Simulation summary

Y2PdAs2 (space group P63mc), Ni substituting for Pd, 1 in 8 | PBEsol | density of states within about 0.4 eV of the Fermi level: 0.235 states/eV per atom
D022 Al3V, palladium dopant on a vanadium site (Pd_V), 1 out of 9 | r²SCAN+SOC | density of states within about 0.4 eV of the Fermi level: 0.247 states/eV per atom
SnZr4Se10, scandium dopant on a zirconium site (Sc_Zr) (site 1 of 2) in a sheet, x_Sc = 12.5% | PBEsol | density of states within about 0.4 eV of the Fermi level: 0.169 states/eV per atom
WTiC2 (space group Pmm2) | OFR2 | density of states within about 0.4 eV of the Fermi level: 0.751 states/eV per atom
AlB2-type ScB2, selenium dopant on a boron site (Se_B), 1 out of 16 | LDA | density of states within about 0.4 eV of the Fermi level: 0.267 states/eV per atom
Sn4AgRu (space group Fmmm, no. 69), bismuth dopant on a tin site (Bi_Sn), 1 out of 16 | PBEsol | density of states within about 0.4 eV of the Fermi level: 0.361 states/eV per atom
HfTaSi2C4 (space group P3m1), N substituting for C (next to 3 Hf and 1 Ta), 25% N | r2SCAN | density of states within about 0.4 eV of the Fermi level: 0.227 states/eV per atom
Al12Nb3Ta (space group P2/m, no. 10), neutral aluminum monovacancy (V_Al) (site 2 of 6), 32-atom supercell | HSE06 | density of states within about 0.4 eV of the Fermi level: 0.300 states/eV per atom